DFT results

When methoxo(methyl)bis(methylcyclopentadienyl)hafnium adsorbed on a full inhibitor layer of acetic acid (bound by AcOH → C2H3O2* + ½ H2; 7.4 per nm²) on bare W(110) surface (surface cell area 1.48 nm²) is calculated with optB88-vdW//r²SCAN+rVV10 (remark: not checked against measurements; its electronic state is in doubt), the E_ads of the molecule (negative = bound) is -0.81 eV.
We ran r²SCAN+rVV10 on tetrakis(dimethylamido)hafnium adsorbed on a full inhibitor layer of 3-hexyne (bound by hexyne + H* → C6H11*; 2.5 per nm²), less one molecule per cell, on a-HfO2 with a surface OH coverage of 6.7 per nm² (surface cell area 1.19 nm²) (remark: not checked against measurements; one patch of a glass that a learned potential made) and found that its E_ads of the molecule (negative = bound) is -1.03 eV.
When trichloro(cyclopentadienyl)hafnium adsorbed on a full inhibitor layer of acetic acid (bound by AcOH + OH* → C2H3O2* + H2O; 3.4 per nm²) on a-SiO2 with a surface OH coverage of 4.1 per nm² (surface cell area 1.45 nm²) is calculated with r²SCAN+rVV10 (remark: not checked against measurements; one patch of a glass that a learned potential made; the slab has a lower form), the E_ads of the molecule (negative = bound) is -0.92 eV.
We ran optB88-vdW//r²SCAN+rVV10 on tricarbonyl(cycloheptatriene)molybdenum adsorbed on a full inhibitor layer of acetic acid (bound by AcOH + NH2* → C2H3O2* + NH3; 4.3 per nm²), less one molecule per cell, on amorphous Si3N4 with 4.3 NH2 and 4.3 NH per nm² (1.16 nm² cell) (remark: not checked against measurements; one patch of a glass that a learned potential made; the slab has a lower form) and found that its E_ads of the molecule (negative = bound) is -1.06 eV.